DFT results

Task: estimate the r2SCAN + spin-orbit coupling result for electrons in orthorhombic As1 Mg1 P1 Sn1 (space group I2_12_12_1).
Answer: highest power factor over relaxation time (300 K) 20 ×10¹⁰ W/(m K² s), highest power factor over relaxation time (600 K) 56 ×10¹⁰ W/(m K² s) and highest power factor over relaxation time (900 K) 85 ×10¹⁰ W/(m K² s)

Task: estimate the HSE06 + spin-orbit coupling result for holes in tetragonal In1 Ir2 Nb2 Sb1 (space group I-42d).
Answer: highest power factor over relaxation time (300 K) 9.4 ×10¹⁰ W/(m K² s), highest power factor over relaxation time (600 K) 25 ×10¹⁰ W/(m K² s) and highest power factor over relaxation time (900 K) 40 ×10¹⁰ W/(m K² s)

Task: estimate the r2SCAN+rVV10 result for tetragonal Ba4 P2 Pd1 (space group I-42d) (at a temperature of 600 K).
Answer: frequency below which heat is carried (50%) 29 cm-1 and frequency below which heat is carried (90%) 81 cm-1

Q: What does r2SCAN and PBEsol+U give for monoclinic Hf3 Mn2 S8 (space group C2/m)?
A: The static dielectric constant is 24.

Q: What does HSE06 + spin-orbit coupling give for electrons in tetragonal Ag2 Al1 Ga1 O4 (space group I-4)?
A: The Seebeck coefficient at 600 K (doping 1e+18 per cm³) is -442 μV/K, the Seebeck coefficient at 600 K (doping 1e+19 per cm³) is -248 μV/K and the Seebeck coefficient at 600 K (doping 1e+20 per cm³) is -90 μV/K.

Q: What does r²SCAN give for rhombohedral Ca1 Hf1 N2 (space group R-3m) (remark: without LO-TO splitting)?
A: The highest zone-center phonon is 633 cm-1.

Task: estimate the r²SCAN result for tetragonal Ca2 Ge2 Mg1 O7 (space group P-42_1m) (remark: has imaginary modes).
Answer: electronic permittivity 2.97, refractive index 1.72, birefringence 0.028, reflectance below the gap 0.071, electronic polarisability 15.5 Å³ per formula unit and highest polar longitudinal frequency 874 cm-1

Task: estimate the r2SCAN and HSE06 result for hexagonal Al1 Fe1 S7 Y3 (space group P6_3) (remark: signs depend on the cell's orientation).
Answer: piezoelectric strain coefficient (d14) 0.3 pC/N, piezoelectric strain coefficient (d15) 2.6 pC/N, piezoelectric strain coefficient (d31) 2.8 pC/N and piezoelectric strain coefficient (d33) -11.0 pC/N

Task: estimate the r²SCAN result for monoclinic Cs4 Ir1 O4 (space group C2/m) (at a temperature of 300 K).
Answer: lattice thermal conductivity within one 100 nm grain (a) 0.67 W/(m K), lattice thermal conductivity within one 100 nm grain (b) 1.0 W/(m K) and lattice thermal conductivity within one 100 nm grain (c) 0.66 W/(m K)

Task: estimate the r2SCAN + spin-orbit coupling result for orthorhombic Au1 K2 P1 (space group Cmcm) (remark: The undoped crystal's own electrons and holes change the coefficient by 10 μV/K or more up to 10¹⁹ per cm³ at 900 K, and the second set's often at heavier doping and lower temperature too. Those values hang on the gap, and on giving electrons and holes the same relaxation time. r2SCAN usually makes a gap too narrow. HSE06 gives these bands a gap of 1.41 eV).
Answer: undoped conductivity over relaxation time (a, 600 K) 0.00017 ×10¹⁸ per Ω m s, undoped conductivity over relaxation time (a, 900 K) 0.0081 ×10¹⁸ per Ω m s, undoped conductivity over relaxation time (b, 600 K) 0.00018 ×10¹⁸ per Ω m s, undoped conductivity over relaxation time (b, 900 K) 0.0080 ×10¹⁸ per Ω m s, undoped conductivity over relaxation time (c, 600 K) 0.00091 ×10¹⁸ per Ω m s and undoped conductivity over relaxation time (c, 900 K) 0.049 ×10¹⁸ per Ω m s

Q: What does r²SCAN give for Ba4Ir3O10 (space group Cmce)?
A: The mean on site force constant (Ba) is 87 N/m, the mean on site force constant (Ir) is 585 N/m and the mean on site force constant (O) is 171 N/m.

Task: estimate the r²SCAN result for tetragonal Ba1 Gd2 O5 Pt1 (space group P4/mbm) (at a temperature of 600 K).
Answer: frequency below which heat is carried (50%) 65 cm-1 and frequency below which heat is carried (90%) 386 cm-1